DFT results

Crystal	Theory	Remark	Result
10^18.3 cm⁻³ Li-doped ZnO from growth at 1300 °C and anion share 1	r²SCAN	-	300 K Fermi level 0.162 eV; EA − EV 0.234 eV; log₁₀ of the charge carried by compensating defects in e per cm³ 12.11; solid solubility as log10(atoms/cm³) 21.21; chemical potential excess over saturation -1.56 eV
GaN, doped with 10^16 cm⁻³ Mg, grown at 1300 °C with anion share 1 and 10^0 bar of hydrogen, annealed at 1100 °C	r²SCAN	hydrogen from H2 or its compound with the anion, whichever gives it the lower chemical potential	300 K Fermi level 0.250 eV; EA − EV 0.218 eV